First-principles data

Q: What does PET-OMAD-S (machine-learned potential) give for the Ir-In compound Ir<sub>2</sub>In<sub>5</sub> (C2/c, monoclinic)?
A: The average volume per atom is 20 A^3/atom.